Simulation summary

Formula, Space group, Case, Functional, Remark, Result
Ga7InS4Se4, Pm, "neutral Ga interstitial (Ga_i), 32-atom supercell, referenced to the pure elements", HSE06+D3(BJ), doubtful: it includes the strain energy of another functional's geometry, defect formation energy 2.03 eV
LaN2Rh2Sr, P-4m2, "neutral N interstitial (N_i), supercell size: 24 atoms", DFT-r2SCAN, -, largest shift of a host atom 0.146 Å
SSe7Zn8, P1, "Cd atom occupying a Zn lattice site (Cd_Zn) (site 3 of 6), sublattice concentration 1/24", DFT (LDA), -, theoretical widest gap near the Fermi level 1.132 eV; theoretical gap between filled and empty levels 1.132 eV
CuAl2-type NiTa2, -, "Au atom occupying a Ni lattice site (Au_Ni), sublattice concentration 1/8", PET-OMat-S (machine-learned potential), -, substitution energy 1.04 eV
Ag3Cu, P4/mmm, -, WC, -, volume 15.5 Å³/atom
Hf3Pd8Pt4Zr, I4/mmm, -, PET-OMAD-S (machine-learned potential), -, volume 15.6 Å³/atom
As4CaMg5, P-3m1, "(11-20)-oriented surface, slab thickness = 6.4 Å", PBEsol+D3(BJ), -, ionization energy 4.59 eV
HgMgO2, R-3m, -, DFT-PBEsol, -, volume 13.3 Å³/atom
Bi2ILaO4, P4/mmm, "Sn atom occupying a Bi lattice site (Sn_Bi), sublattice concentration 1/8", DFT-HSE06, doubtful, theoretical widest gap near the Fermi level 0.873 eV
MgPt2Si2, C2/m, "(010)-oriented surface, slab thickness = 13.7 Å", DFT (LDA), -, work function 4.75 eV
CuAl2-type dichromium boride, -, "Cl atom occupying a B lattice site (Cl_B), 12.5% Cl doping", DFT-r2SCAN, -, lattice constant a 5.145 Å; lattice constant c 4.304 Å; mean distance from the doped site to its 10 nearest neighbours 2.284 Å; change in volume per atom 2.827 %
PdNi2S4, I41/amd, -, MN12-SX, -, density of states within about 0.4 eV of the Fermi level 0.329 states/eV per atom